First-principles data

We ran r²SCAN+rVV10 on an Ir(001)/rutile-structured MgF2(110) stack (remark: this method failed a lab check: a work of adhesion's change between two substrates) and found that its ideal work of separation is 0.670 J/m², its work of adhesion Wad (at most 2γ_metal) is 0.671 J/m² and its contact angle is 144 °. When TiO2(110) [P4_2/mnm] grown on hexagonal CdS(11-20) is calculated with r²SCAN+rVV10, the ideal work of separation is 0.277 J/m², the minimum interfacial distance is 2.43 Å and the potential step due to the interface dipole is -0.527 eV. When ScNbGaC (space group #187) is calculated with r²SCAN, the net magnetization is 0.00 μB/atom. When cubic CaO(100) grown on rhombohedral Al2O3(0001) is calculated with r²SCAN+rVV10, the ideal work of separation is 1.84 J/m², the minimum interfacial distance is 1.77 Å and the potential step due to the interface dipole is -0.376 eV. We ran r²SCAN+rVV10 on hexagonal Ti3Se4(10-10) grown on cubic NaBr(110), coincidence cell 2 (remark: this method failed a lab check: work of separation) and found that its ideal work of separation is 0.562 J/m². We ran r²SCAN on the V5B6(110) surface (space group #38) and found that its γ_surf is 3.38 J/m². When Mg2Zn2InNS4 (space group #156) is calculated with HSE, the computed energy band gap is 0.00 eV. When anti-ThCr2Si2-type La2BiO2(101) on top of α-Li3N(11-20) is calculated with r²SCAN+rVV10 with HSE06 band edges (remark: this method failed a lab check: a barrier's change between two metals on one substrate), the barrier height ΦBn is 0.486 eV and the barrier height ΦBp is 1.52 eV. We ran r²SCAN+rVV10 on cubic TmAu(110) grown on cubic BaSnO3(110) (remark: this method failed a lab check: work of separation) and found that its ideal work of separation is 3.12 J/m². When ZnGa6GeP8 (space group #111) is calculated with r²SCAN, the misfit strain for the best symmetry-preserving match to Si(001) is 0.1 %, the minimum matching area on Si(001) within 2% lattice mismatch is 30 Å², the lattice mismatch strain with Si(001) for the best simple match that retains symmetry is 0.1 % and the epitaxial strain on Si(001) (best simple match) is 0.1 %. When orthorhombic SrHfO3(101) grown on orthorhombic FeP2(101), coincidence cell 2 is calculated with r²SCAN+rVV10, the ideal work of separation is 1.66 J/m², the minimum interfacial distance is 1.72 Å and the potential step due to the interface dipole is -1.27 eV. When fcc Pd(100) grown on hexagonal GaN(10-10) is calculated with r²SCAN+rVV10, the minimum interfacial distance is 2.05 Å and the potential step due to the interface dipole is 0.132 eV.